Crystal, System, Method, Result
product complex in the MoO(SiHCl₂)Cl₂ + HCl silylation channel of the gas-phase MoOCl₃ + SiH₂Cl₂ reaction, total electron spin 1/2, ωB97X-D3(BJ), r(Mo–Cl) of the scissile bond 2.74 Å; Mayer bond order for the molybdenum–chlorine bond that undergoes cleavage in the reaction 0.32; r(H–Si) of the scissile bond 5.28 Å; Mayer bond order for the hydrogen–silicon bond that undergoes cleavage in the reaction 0.00; molybdenum–silicon distance for the bond that the reaction forms 2.49 Å; Mayer bond index of the Mo-Si bond that the reaction creates 0.91
gas-phase silyl-transfer TS leading from the reactants MoOCl₃ and Si₂Cl₆ to the products MoO(SiCl₃)Cl₂ and SiCl₄, S = 1/2 pathway, ωB97X-D3(BJ), breaking Mo–Cl bond length 2.43 Å; bond order (Mayer) of the Mo–Cl bond undergoing cleavage 0.67; Si–Si distance of the bond being broken 2.64 Å; Mayer bond index of the cleaving Si–Si bond 0.53; r_Mo–Si (forming bond) 2.78 Å; Mayer bond order of the developing molybdenum–silicon bond 0.38
gas-phase abstraction MoCp2Cl2 + SiH3 → MoCp2Cl + SiH3Cl, -, ωB97X-D3(BJ), internuclear separation of the reacting Mo–Cl bond in the first reactant 2.44 Å; Mo–Cl Mayer bond order in the first reactant (reacting bond) 0.91; Mo partial charge in the first reactant (Hirshfeld scheme) 0.50 e
gaseous MoCl(NCMe)2⁺, "quintet, rearranged, cation of: bis(acetonitrile)chloromolybdenum", ωB97X-D3(BJ), d(Mo–Cl) 2.272 Å; minimum internuclear distance r_min(Mo–N) 2.087 Å
gas-phase reaction Mo(OH)Cl₄ + H₂O → Mo(OH)₂Cl₃ + HCl, -, ωB97X-D3(BJ), "internuclear separation of the reacting Mo–Cl bond in the first reactant 2.32 Å; Mo–Cl Mayer bond order in the first reactant (reacting bond) 1.05; Mo partial charge in the first reactant (Hirshfeld scheme) 0.74 e; H–O bond length (reacting bond, second reactant) 0.96 Å; Mayer bond index for the H-O bond that reacts in the second reactant 1.00"